ordered HfS$_{0.5}$Te$_{1.5}$ (space group Pm, No. 6) / HSE03 / density of states N(E) averaged over approximately E$_{F}$ ± 0.4 eV: 0.111 states/eV per atom
MgZnSn (space group Cmc21), In substituting for Zn, 1 in 8 / PET-OMat-S (machine-learned potential) / energy of substitution: 0.4 eV